{"compound": "an O vacancy near the interface of amorphous HfO2 on amorphous SiO2", "system": "1.5 Å into the amorphous SiO2 from interface 1, total charge +2, reaction: H in the O vacancy + H on a nearby anion → the vacancy + H2", "method": "DFT (r2SCAN)", "remark": "one path at one site in one model; the reactants have a lower arrangement; not checked against measurements", "reaction energy (final less initial state) [eV]": -0.24}
{"compound": "an α-In2Se3-type monolayer of Ga2Se3", "system": "at -1% biaxial strain, relaxed from a polar start, fourfold metal below and sixfold above", "method": "PBEsol with spin-orbit coupling", "remark": "not checked against measurements", "valence band maximum relative to the vacuum above (at 0.28 of the way from Γ to M) [eV]": -5.916, "conduction band minimum relative to the vacuum above (at 0.96 of the way from Γ to M) [eV]": -4.866}
{"compound": "the reaction H2O2* → 2 OH* on Ni(111)", "method": "rev-vdW-DF2", "remark": "the saddle is mainly another motion than the bond's breaking", "O-O distance in the transition state (breaking bond) [Å]": 1.54, "magnitude of the transition state's imaginary frequency (rigid slab) [cm-1]": 105, "net Bader charge on the adsorbate in the transition state [e]": -0.06, "zero-point correction to the forward barrier [eV]": -0.02}
{"compound": "Mo(110) (clean surface)", "system": "reaction [C4H9S]* + GaCl3 → Cl* + [C4H9S]GaCl2* at a full inhibitor layer of butanethiol (bound by BuSH → C4H9S* + ½ H2; 5.9 per nm²), less one molecule per cell,, at a gas pressure of 10 Pa, in a 1.54 nm² simulation cell", "method": "transition-state theory on r2SCAN+rVV10", "remark": "not checked against measurements; from a constrained structure, not a true saddle; the top may be a constrained point on the way into the layer; with estimated vibrations", "log10 of the prefactor of the reaction from the adsorbed state in s⁻¹ (250 °C)": 12.1, "log10 of the rate constant of the reaction from the adsorbed state in s⁻¹ (250 °C)": 5.2}
{"compound": "gas-phase dissociative electron attachment e⁻ + Co(MeCp)(CO)2 → Co(MeCp)(CO)⁻ + CO", "method": "r2SCAN-D4//ωB97X-D3(BJ)", "remark": "not checked against measurements; the double hybrid and the other functionals disagree", "thermochemical threshold energy at 0 K [eV]": 0.99}
{"compound": "In-Zn-O in the amorphous phase (In:Zn at. ratio 1:2)", "system": "Zn atom (neighbours O at 1.89, 1.93 and 2.03 Å; H at 1.66 Å; nearest metal Zn at 2.90 Å; 1.66 Å from the defect) at interstitial H (charge 0; as H on metal; nearest metals Zn at 1.7 Å, Zn at 1.8 Å, Zn at 2.5 Å, Zn at 3.1 Å and In at 3.3 Å)", "method": "HSE06 on r2SCAN geometries", "remark": "a learned potential made the glass; the structure isn't a minimum in HSE06; the isotropic part lacks core polarization; this form is never the stable one in HSE06", "isotropic ⁶⁷Zn hyperfine coupling [MHz]": -8.4, "principal ⁶⁷Zn hyperfine value (smallest in size) [MHz]": 8.3, "principal ⁶⁷Zn hyperfine value (middle in size) [MHz]": -13.2, "principal ⁶⁷Zn hyperfine value (largest in size) [MHz]": -20.4}
{"compound": "zinc-blende CdTe", "space_group": "F-43m", "system": "Sn on Te's site", "method": "r2SCAN+rVV10", "Bader charge of the Sn atom (defect charge +2) [e]": 0.47, "Bader charge of the Sn atom (defect charge -2) [e]": -0.22}
{"compound": "the reaction Ru(cyclo[C(CH2CH2)CHCHCHCH])(dmpd)* → Ru(dmpd)* + cyclo[C(CH2CH2)CHCHCHCH]* on Ru(10-11)", "system": "dmpd: 2,4-dimethylpentadienyl", "method": "RPBE//rev-vdW-DF2", "activation barrier from the adsorbed reactant [eV]": 0.29}
{"compound": "Mo2N", "space_group": "I4_1/amd, No. 141", "system": "silver interstitial (Ag_i)", "method": "DFT (r2SCAN)", "Bader charge of Ag [e]": -0.54, "magnetic moment of Ag [μB]": 0.0, "relaxation volume [Å³]": 20.5, "shortest Ag-Mo distance [Å]": 2.40, "shortest Ag-N distance [Å]": 2.84}
{"compound": "(N2)_i in a-InGaZnO4 (270 K/ps quench)", "system": "site beside a cavity, molecular N2 when q = 0, no metal–N bond at either end, n-type limit with E_F at the CBM, vs. N2 gas", "method": "HISS", "remark": "a learned potential made the glass; not checked against measurements; without dispersion; one site in one model", "formation energy (charge 0) [eV]": 0.87}
{"compound": "clean (-111) facet of m-ZrO2", "system": "etch step *ZrCl + *O + HCl(g) → *ZrCl-Cl + *O-H (HCl splitting its H-Cl bond; once the site has reacted with 1 HCl), 1.33 nm² supercell", "method": "rev-vdW-DF2//r2SCAN+rVV10", "remark": "not checked against measurements", "reaction energy (from the separated reactants to the product) [eV]": -0.63}
{"compound": "shorted MIM capacitor with a wurtzite Al0.67Sc0.33N(0001) dielectric and Pt(111) electrodes", "system": "8 cation planes thick, ordered alloy with zigzag chains of the rarer cation, fcc Pt strained to fit the film, abrupt single-domain model, with Al in place of all the outermost cations at its top interface, polarized toward the top interface", "method": "LDA on r2SCAN+rVV10 geometries", "remark": "not checked against measurements", "shift of the top interface's electron barrier from the stoichiometric interface's [eV]": -0.30}
{"compound": "substrate-free (001) film of beta-Ga2O3 (C2/m) made up of 6 cationic layers", "system": "2×1 slab with HF adsorbed on both sides, 4 per 37 Å² on each, indexed to a 12.2 × 3.0 × 5.8 Å cell", "method": "r2SCAN+rVV10", "remark": "not checked against measurements", "effective coordination number in cation layer 1 (counted from the surface, mean of both faces)": 4.8, "effective coordination number in cation layer 2 (counted from the surface, mean of both faces)": 4.9, "effective coordination number in cation layer 3 (counted from the surface, mean of both faces)": 4.9}
{"compound": "a 5-atom Fe cluster on monolayer MoS2", "system": "unreacted with the surface", "method": "rev-vdW-DF2", "remark": "the same calculation in r2SCAN+rVV10 missed its lab check; rests on an intact structure that is metastable against reacting with the surface; the flat form isn't level", "energy of the heaped or upright form less the flat-lying form [eV]": -1.03}
{"compound": "ScRh3C", "space_group": "Pm-3m, No. 221", "system": "r2SCAN lattice parameters and atomic positions", "method": "HSE06 + Boltzmann transport with a constant mean free path", "remark": "the same calculation in r2SCAN missed its lab check; its Fermi surface is small, so slight doping could change this greatly", "ordinary weak-field Hall coefficient at 295 K (negative if electron-like) [×10⁻¹⁰ m³/C]": -8.75}
{"compound": "α-cristobalite SiO2(101) with 4.9 single silanols per nm²", "system": "O atom (in a molecule with no bond to the surface; bonded to C; accepting 2 H bonds from O) of intact adsorbed MeCHO, coverage 0.61 per nm²", "method": "r2SCAN ΔSCF on r2SCAN+rVV10 geometries", "remark": "not checked against measurements; at best metastable, as a reacted form is lower; less sure, as electrons probably drifted into a level that the hole pulls down", "core-level O 1s binding-energy shift (relative to O bonded to C in gaseous MeCHO) [eV]": 0.45, "final-state (screening) part of the O 1s shift (relative to O bonded to C in gaseous MeCHO) [eV]": -1.05}
{"compound": "gaseous MoOCl4", "system": "10 Pa in a N2 background of 100 Pa", "method": "PBE0-D3(BJ)", "remark": "not checked against measurements", "log10 of the equilibrium fraction of formula units that are monomers (100 °C)": 0.0, "log10 of the equilibrium fraction of formula units that are monomers (200 °C)": 0.0, "log10 of the equilibrium fraction of formula units that are monomers (300 °C)": 0.0, "log10 of the equilibrium fraction of formula units that are monomers (400 °C)": 0.0}
{"compound": "second transition state (TS2) on the pathway in which OH⁻ attacks In(OH)2(H2O)-SbH2 (a cluster representing InSb) in water and breaks its In–Sb bond", "system": "3 further explicit waters, etchant at 1 mol/L, hydrolysis; at this point: H transfer", "method": "B3LYP-D4/C-PCM", "In-Sb distance (bond to the leaving group) [Å]": 4.365, "magnitude of the imaginary frequency [cm-1]": 1247}
{"compound": "C54 TiSi2", "space_group": "Fddd, No. 70", "system": "phosphorus on the silicon site (PSi)", "method": "DFT (r2SCAN)", "remark": "not checked against measurements", "relaxation volume [Å³]": -1.4, "slope of the formation energy with tensile biaxial strain in the (001) plane [meV/%]": 10, "slope of the formation energy with tensile strain under uniaxial stress along [100] [meV/%]": 5}
{"compound": "Ti substituting for Si at the Σ11 (113)[1-10] symmetric tilt grain boundary in fluorite CoSi2", "system": "2.13 solute atoms per nm²", "method": "PBEsol + Landauer transport", "remark": "the same calculation in r2SCAN missed its lab check on pure metals' clean boundaries; may not be converged", "specific resistance added to the clean boundary's [fΩ m²]": 0.7, "specific resistance [fΩ m²]": 2.57, "mean electron reflection probability [%]": 67.6, "Landauer conductance per area [×10¹⁵ S/m²]": 0.2626}
{"compound": "In-Zn-O in the amorphous phase (In:Zn at. ratio 1:5)", "system": "O atom (bonded to 5 Zn at 2.01 to 2.13 Å), pristine structure from quench run 1", "method": "r2SCAN with semicore states", "remark": "such values missed their lab check; a learned potential made the glass", "quadrupole coupling C_Q of ¹⁷O [MHz]": -1.83}
{"compound": "gas-phase dissociation HfBr(NMe2)⁻ → HfBr + NMe2⁻", "method": "ωB97M-V//ωB97X-D3(BJ)", "remark": "not checked against measurements", "dissociation energy at 0 K [eV]": 4.24}
{"compound": "W(110) (clean surface)", "system": "reaction MoOF4 → MoF4* + O* at a full inhibitor layer of bis(dimethylamino)dimethylsilane (bound by SiMe2(NMe2)2 → SiC4H12N* + C2H6N*; 1.3 per nm²), at a gas pressure of 10 Pa, in a 1.48 nm² simulation cell", "method": "transition-state theory on rev-vdW-DF2//r2SCAN+rVV10", "remark": "not checked against measurements; from a constrained structure, not a true saddle; the top may be a constrained point on the way into the layer; with estimated vibrations", "Arrhenius activation energy of the reaction from the adsorbed state (400 °C) [eV]": 0.28, "log10 of the rate constant of the reaction from the adsorbed state in s⁻¹ (400 °C)": 11.5, "log10 of the reverse rate constant in s⁻¹ (400 °C)": 2.0, "log10 of the reaction probability per collision (400 °C)": -0.3}
{"compound": "GaAs (F-43m) at a substitutional Cd doping level of 8.1×10²⁰ cm⁻³ (Ga-site dopant fraction x = 3.7%)", "system": "periodic dopants in the neutral charge state, lattice vectors of the r2SCAN-relaxed undoped host, spin-orbit effects omitted", "method": "DFT (r2SCAN)", "remark": "not checked against measurements", "Fermi level below the valence band edge (undoped host with as many holes in rigid bands) [eV]": 0.251, "density of states at the Fermi level (undoped host with as many holes in rigid bands) [per eV per cm³]": 5.1e+21}
{"compound": "isolated neutral Rh–I diatomic system", "system": "vs. E_cm, classical scattering on the repulsive part of V(r), lowest state found", "method": "scalar-relativistic r2SCAN", "remark": "not checked against measurements", "momentum-transfer cross section (at 100 eV) [Å²]": 5.35, "momentum-transfer cross section (at 300 eV) [Å²]": 3.52, "momentum-transfer cross section (at 1000 eV) [Å²]": 1.98, "momentum-transfer cross section (at 3000 eV) [Å²]": 1.08}
{"compound": "Pt2Si", "space_group": "I4/mmm, No. 139", "system": "interstitial silicon (Si_i)", "method": "DFT (r2SCAN)", "remark": "not checked against measurements; a lower path may exist", "migration volume (along c) [Å³]": 6.4, "Vineyard attempt frequency (along c) [THz]": 1.2, "magnitude of the saddle's imaginary frequency (along c) [THz]": 3.6}
{"compound": "Al(111) + 8.2 F nm⁻² (terrace)", "system": "etch step *AlF + *F → AlF2(g) (the Al is an adatom, and takes F from the terrace), 1.10 nm² supercell", "method": "RPBE//r2SCAN+rVV10", "remark": "not checked against measurements; other bonds change too; the open-shell product is less sure", "desorption energy of the gaseous product [eV]": 2.16, "desorption energy of the gaseous product (from its lowest adsorbed form found) [eV]": 1.14}
{"compound": "NH2- and NH-covered beta-phase Si3N4(0001) (6.0 and 6.0 per nm², respectively)", "system": "In atom (bonded to 3 C, and to N of the surface) of intact adsorbed InMe3, 0.67 nm⁻² coverage", "method": "PBEsol ΔSCF on r2SCAN+rVV10 geometries", "remark": "its lab check passed, but had no case like this; its calibration, in a metal, may not carry over", "core-level In 3d5/2 binding energy (from the vacuum level of the adsorbate-free surface, calibrated to one measured line) [eV]": 447.64}
{"compound": "solid Ti(C7H7)(C5H4Me) (C7H7 has SMILES C1=CC=C[CH-]C=C1)", "system": "molecular solid, space group: P21/c, formula units per primitive cell: 4, packing: hypothetical, from the Zr analog", "method": "rev-vdW-DF2", "remark": "this method missed its lab check on differences between like compounds", "change in zero-point energy on sublimation [kJ/mol]": -2.9}
{"compound": "2×1-reconstructed clean Si(001)", "system": "reaction InCH3(g) → InCH3* (adsorption of a growth species), 2.36 nm² supercell", "method": "HSE06-D3(BJ)//r2SCAN+rVV10", "remark": "not checked against measurements", "adsorption energy (negative if bound) [eV]": -2.30}
{"compound": "2×1-reconstructed clean Si(001)", "system": "reaction PH3(g) → PH2* + H* (dissociative adsorption; PH2 goes to the Si atom and H to the Sb atom) at the two atoms of one dimer (bare Si and bare Sb), 2.36 nm² supercell", "method": "rev-vdW-DF2//r2SCAN+rVV10", "remark": "r2SCAN+rVV10 missed its lab check on barriers", "transition-state energy (relative to the separated reactants) [eV]": 0.24, "reverse barrier [eV]": 0.77}
{"compound": "surface vacancy in fcc Ir(210)", "system": "non-reconstructed surface", "method": "RPBE", "remark": "not checked against measurements; this ideal face wouldn't be stable in equilibrium", "formation energy (against the bulk) [eV]": -0.23}